compound & system & functional & remark & ΔE_bulk of the parent phase relative to the m-phase (P21/c) [meV per cation] \\
\hline
isolated HfO2(111) slab of 5 cation planes built from the cubic P-43m phase & in-plane lattice relaxed, with areas as cut, bare, held to its symmetry & r²SCAN+rVV10 & not checked against measurements & 152.1 \\
isolated slab with 3 metal-atom layers built from bulk non-polar Pbcn ZrO2 in the (101) orientation & indexed on a 5.0 × 5.6 × 5.2 Å cell, bare & r²SCAN on r²SCAN+rVV10 geometries & not checked against measurements & 125.9 \\
substrate-free Hf0.5Zr0.5O2 film 8 cation layers thick, cut parallel to the (112) plane of the tetragonal P42/nmc crystal & indexed on a 3.6 × 3.6 × 5.2 Å cell, Hf and Zr in alternate planes, with 5 H2O taken up on each face per 37 Å² cell & PBEsol on r²SCAN+rVV10 geometries & not checked against measurements & 106.6 \\